DFT results

formula, symmetry, method, remark, "energy of mixing ΔE_mix (reference states: CoIn4 and CoMg4, both in space group Pm-3m) [meV/atom]"
CoMg2In2, No. 123, mBEEF, doubtful: the cell and its end members may not have kept one structure, -88.42